When Eu2Sc2Sn2O in I4/mmm is calculated with r²SCAN, the mean Bader basin volume (Eu) is 22.6 Å³, the mean Bader basin volume (Sc) is 11.9 Å³, the mean Bader basin volume (Sn) is 43.1 Å³ and the mean Bader basin volume (O) is 13.9 Å³. We ran r²SCAN on tetragonal Cs2O7Pu2Sr in I4/mmm and found that its energy above hull is 24 meV/atom, its cohesive energy is 5.27 eV/atom and its density is 7.17 g/cm³. When orthorhombic AgBr2Cs in Cmcm is calculated with r2SCAN+SOC, the valence spin splitting is 0.00 meV, the valence spin splitting coefficient α is 0.00 eV Å, the conduction spin splitting is 0.00 meV and the conduction spin splitting coefficient α is 0.00 eV Å. We ran r²SCAN on orthorhombic Ag5As in Amm2 and found that its resistivity times mean free path along worst axis is 17.2 ×10⁻¹⁶ Ω m².